Computed values

According to RPBE, Nb diffusion along the (10-11)[1-210] symmetric tilt grain boundary in hcp Ru (remark: the same calculation in r2SCAN missed its lab check) has a Nb–V pair migration energy along [1-210] (Ru sites) of 1.78 eV and a Nb–V pair migration energy along [10-1-2] (Ru sites) of 2.44 eV.